Computed values

Compound & Symmetry & Method & Result \\
\hline
AgTeSe & P1, #1 & r²SCAN+rVV10 & electron effective mass at 13° from the b axis 0.17 m_0; electron effective mass at 20° from the a axis 0.32 m_0; m_e* (8° from c*) 0.70 m_0 \\
BiInGa2S6 & C2/c, #15 & r2SCAN meta-GGA & electron effective mass along a 0.53 m_0; effective electron mass along c* 1.1 m_0; electron effective mass along the b axis 1.1 m_0 \\
C8H6Br2O & P212121 & r²SCAN+rVV10 & electron effective mass along the b axis 3.2 m_0; electron effective mass along a 13 m_0; electron m* (∥ c) 33 m_0 \\
Li3Mn2FeO6 & C2/m, #12 & r²SCAN+U & electron effective mass along the b axis 2.0 m_0; electron effective mass at 5° from the a axis 2.6 m_0; m_e* (5° from c*) 21 m_0 \\
Zn3(PO4)2 & P21/c, #14 & r2SCAN meta-GGA & electron effective mass at 7° from the a axis 0.40 m_0; electron effective mass along the b axis 0.42 m_0; m_e* (7° from c*) 0.47 m_0 \\
Ca2HfSnO6 & P21/c, #14 & r2SCAN meta-GGA & m_e* (6° from c*) 0.59 m_0; electron effective mass along the b axis 0.63 m_0; electron effective mass at 6° from the a axis 0.78 m_0 \\
Cs2TeI2Br4 & I4/mmm, #139 & r²SCAN+rVV10 & electron eff. mass (ab plane) 0.47 m_0; electron m* (∥ c) 0.26 m_0 \\
Rh2Se2BrCl & Cm, #8 & r²SCAN+rVV10 & electron effective mass in a direction tilted 9 degrees from the c axis 0.33 m_0; electron effective mass along the b axis 0.68 m_0; electron eff. mass (9° off the (100) normal) 1.3 m_0 \\
CeHICl & P63mc, #186 & r²SCAN+rVV10 & electron eff. mass (ab plane) 33 m_0 \\
BiHfTaO6 & P-31c & r2SCAN meta-GGA & electron eff. mass (ab plane) 1.0 m_0; electron m* (∥ c) 0.59 m_0 \\
SmTaO4 & P2/c & r2SCAN meta-GGA & electron effective mass in a direction tilted 37 degrees from the c axis 1.1 m_0; electron eff. mass (37° off the (100) normal) 2.1 m_0; electron effective mass along the b axis 2.1 m_0 \\
KCdAsBr6 & P312, #149 & r²SCAN+rVV10 & electron eff. mass (ab plane) 1.6 m_0; electron m* (∥ c) 0.92 m_0 \\
C15H19NO3S & P-1, #2 & r²SCAN+rVV10 & electron effective mass at 22° from [110] 3.4 m_0; electron effective mass at 9° from [101] 4.1 m_0; electron effective mass at 6° from [1−1−1] 15 m_0 \\
MnGaAlSe4 & I-4, #82 & r²SCAN+rVV10 & electron eff. mass (ab plane) 0.97 m_0; electron m* (∥ c) 1.3 m_0 \\
CuSbOS & P4/nmm, #129 & r2SCAN meta-GGA & electron eff. mass (ab plane) 0.25 m_0; electron m* (∥ c) 0.54 m_0 \\
alpha-MoO3 & Pnma & r²SCAN+rVV10 & electron m* (∥ c) 0.61 m_0; electron effective mass along the b axis 0.92 m_0 \\
Cm4TiO4Se4 & C2/m, #12 & r2SCAN meta-GGA & electron effective mass along the b axis 0.26 m_0; electron effective mass at 13° from the a axis 4.9 m_0; m_e* (13° from c*) 45 m_0 \\
SrCd2Br6 & C2/m, #12 & r²SCAN+rVV10 & electron effective mass along the b axis 0.36 m_0; electron eff. mass (15° off the (100) normal) 0.37 m_0; electron effective mass in a direction tilted 15 degrees from the c axis 0.52 m_0 \\
NaSc2PaS6 & R3, #146 & r2SCAN meta-GGA & electron eff. mass (ab plane) 10 m_0; electron m* (∥ c) 11 m_0 \\
SrPaMo2O8 & I-4, #82 & r²SCAN+U & electron eff. mass (ab plane) 10 m_0; electron m* (∥ c) 4.7 m_0 \\
InPO4·H2O & P-1, #2 & r2SCAN meta-GGA & electron effective mass at 27° from [01−1] 0.43 m_0; electron effective mass at 20° from [1−1−1] 0.48 m_0; electron effective mass at 13° from [111] 0.51 m_0 \\
Cr2TiO5 & Cmcm, #63 & r²SCAN+U & electron effective mass along a 1.2 m_0; electron m* (∥ c) 2.8 m_0; electron effective mass along the b axis 15 m_0 \\
Li2PbUO6 & R3, #146 & r2SCAN meta-GGA & electron eff. mass (ab plane) 2.3 m_0; electron m* (∥ c) 0.92 m_0 \\
NiAsO3 & P1, #1 & r²SCAN+U & electron effective mass at 13° from [110] 2.0 m_0; electron effective mass at 13° from [1−10] 4.7 m_0; m_e* (12° from c*) 11 m_0 \\